{"formula": "solid Al2(C5H10N)2(Me)4 (C5H10N has SMILES [NH-]C1CCCC1)", "case": "molecular crystal structure, sp. gr. P41212, primitive cell containing 4 f.u.", "xc": "rev-vdW-DF2", "average length of the Al–C bonds [Å]": 1.979, "average length of the Al–N bonds [Å]": 1.969, "intermolecular d_min(C···H) [Å]": 2.61, "shortest intermolecular H···H distance [Å]": 2.15, "intermolecular d_min(N···C) [Å]": 3.64}